Within r2SCAN, a Hᵢ-B_Ge pair in zinc-blende SiGe (an ordered alloy, charge 0, C3v symmetry, local vibrational mode: the highest of 6, an asymmetric B-H-Si stretch) (remark: rough, as the stretch pulls hard on its neighbours) is found to have a harmonic frequency of 1875 1/cm, a vibrational wavenumber in the harmonic approximation using a cell with 64 sites and a single k point of 1874 1/cm and a harmonic vibrational frequency of the deuterated defect (H → D) of 1338 1/cm.